Simulation summary

r²SCAN run on (100) SnTi3C surface (space group P4/mbm), 5.9 Å thick layer finished: mean distance to the nearest neighbour = 2.172 Å, distance between the film's outermost nuclei = 5.250 Å, shortest distance between two atoms = 1.919 Å
r²SCAN run on Co9NbTaTi (space group P4mm), V_Co (q = 0) (next to 8 Co and 4 Nb), relative to the pure elements, supercell of 48 atoms (remark: doubtful: it includes the strain energy of another functional's geometry) finished: formation energy = 1.9 eV
MEAM (force field) run on (001) Ni4Cr surface (space group I4/m), 3.4 Å thick layer finished: surface energy = 1.9 J/m2
evGW0@r2SCAN run on CaTi2O4-type Al2MgO4 finished: computed widest gap near the Fermi level = 8.543 eV, computed gap between filled and empty levels = 8.543 eV
GGA-PBEsol run on InAl3O6 (space group Cm) (remark: doubtful) finished: hole mass (harmonic mean over directions) = 1.491 m_e
SevenNet-0 (machine-learned potential) run on InAl3Fe6Si6 (space group P1) finished: shear modulus (Hill average) = 42.54 GPa, Young's modulus (Hill average) = 116.7 GPa, highest zone-centre vibration of the computed cell = 466.5 cm⁻¹, energy of mixing from Fe3Al2Si3 and Fe3In2Si3 in the P-1 structure = -3.202 meV/atom, Poisson's ratio (Hill average) = 0.372, longitudinal speed of sound in a polycrystal = 6.023 km/s
vdW-DF-cx run on PdBa2Ge, slab cut parallel to the (11-20) plane, ≈9-Å-thick layer with the outermost Pd substituted by Ni, indices in the ordered crystal's lattice basis finished: computed band gap = 0.0 eV
r²SCAN run on SnS (space group Amm2) finished: density of states within about 0.4 eV of the Fermi level = 0.048 states/eV per atom